| compound | case | method | remark | result |
|---|---|---|---|---|
| bare Ru(0001) slab | C atom (bonded to H and 2 O) of intact adsorbed HCOOH, areal coverage of 0.99 per square nanometer | r²SCAN ΔSCF on r²SCAN+rVV10 geometries | at best metastable, as a reacted form is lower | C 1s core-level binding energy (CLBE, Fermi-level reference, aligned to one measured peak) 287.43 eV |
| dried amorphous SiO2, with strained, exposed Si and 1.4 free OH per nm² | C atom (bonded to H and 2 N; C-N 1.31 to 1.37 Å) of intact adsorbed 1,2,4-triazole, coverage 0.69 per nm² | PBEsol ΔSCF on r²SCAN+rVV10 geometries | its lab check passed, but had no case like this; one small patch, and a learned potential made the glass; the surface is metastable, as it has a lower form | C 1s BE (vs. E_vac of the adsorbate-free surface, one-point calibration to experiment) 293.70 eV |
| bare (0001) surface of α-Al2O3 | C atom (bonded to H and 2 C, and to Al of the surface) of intact adsorbed ZrCp(NMe2)3, areal coverage of 0.73 per square nanometer | r²SCAN ΔSCF on r²SCAN+rVV10 geometries | its lab check passed, but had no case like this; partly dissociated, with a bond stretched by over 18%; at best metastable, as a reacted form is lower | C 1s BE (vs. E_vac of the adsorbate-free surface, one-point calibration to experiment) 289.33 eV |
| gaseous 1-methylcyclopentadiene (MeCpH) | C atom (bonded to 3 H and C), molecule in vacuo | PBEsol ΔSCF on r²SCAN+rVV10 geometries | - | C 1s binding energy (referenced to the vacuum level, calibrated to one measured line) 290.73 eV; C 1s CLS relative to C coordinated to 4 H in an isolated CH4 molecule -0.11 eV |